Q: What does HISS give for an O vacancy with 2 neighboring O replaced by 2 N, near the a-HfO₂/a-In₂O₃ interface (distance from interface 1 into the amorphous HfO₂: 1.0 Å) (remark: one site in one model; shallow levels aren't counted; involves a charge at which two N have bonded as N2 or its anion; the defect moves or rebonds away from this site; its depth differs with its charge)?
A: The lowest-formation-energy charge state with the Fermi level at the valence band edge of amorphous In₂O₃ is 6 e and the stable charge state with the Fermi level at the conduction band minimum of a-In₂O₃ is 5 e.